First-principles data

[r2SCAN+rVV10] AuIr2Te4 in Fd-3m, 197Au Mössbauer spectrum: quadrupole splitting (Au) = 0.00 mm/s
[r2SCAN meta-GGA] Cu2O4W in P-1: mean electron effective mass = 4.40 m_e
[r2SCAN meta-GGA] Y2AgAu4Ga3 in P-4m2: elastic constant (C11) = 104 GPa, elastic constant (C12) = 103 GPa, elastic constant (C13) = 100 GPa, elastic constant (C33) = 146 GPa, elastic constant (C44) = 14.1 GPa, elastic constant (C66) = 28.9 GPa
[HSE06 hybrid DFT] AsF5K2O in I4mm: calculated least direct gap = 5.58 eV, calculated band gap with spin-orbit coupling = 5.58 eV
[r2SCAN meta-GGA] Cu10LaSc in Pmmm: colour CIELAB (L*) = 77, colour CIELAB (a*) = 3, colour CIELAB (b*) = 4, colour CIELAB (C*) = 5
[HSE06 hybrid DFT] sodium gadolinium fluoride in I4_1/amd: calculated band gap = 9.0 eV
[r2SCAN meta-GGA] InS6Ti3 in R-3: interband ε2 (0.5 eV) = 1.0, interband ε2 (0.75 eV) = 0.51, interband ε2 (1 eV) = 5.9, interband ε2 (1.25 eV) = 8.1, interband ε2 (1.5 eV) = 9.1, interband ε2 (2 eV) = 10
[r2SCAN meta-GGA] CuScSi in P-62m: nearest neighbours (Cu–Si) = 2.47 Å, nearest neighbours (Sc–Si) = 2.73 Å
[r2SCAN meta-GGA] InN2SbSc4 in P-6m2: mean Bader charge (Sc) = 1.59 e, mean Bader charge (In) = -1.17 e, mean Bader charge (Sb) = -1.08 e, mean Bader charge (N) = -2.04 e
[r2SCAN meta-GGA] Ba2GaZn3 in Fmmm: interband ε2 (0.5 eV) = 74, interband ε2 (0.75 eV) = 39, interband ε2 (1 eV) = 33, interband ε2 (1.25 eV) = 27, interband ε2 (1.5 eV) = 17, interband ε2 (2 eV) = 7.0
[r2SCAN+rVV10] Ca3Sb4 in Cmcm: plasma frequency = 1.91 eV, rms Fermi velocity = 3.33 ×10⁵ m/s, resistivity times mean free path = 50.7 ×10⁻¹⁶ Ω m², lowest plasma frequency = 1.36 eV, highest plasma frequency = 2.29 eV, resistivity times mean free path along best axis = 38.8 ×10⁻¹⁶ Ω m²
[r2SCAN meta-GGA] Ba2IrO6 in P63mc: mean Bader charge (Ba) = 1.65 e, mean Bader charge (Ir) = 2.53 e, mean Bader charge (O) = -0.97 e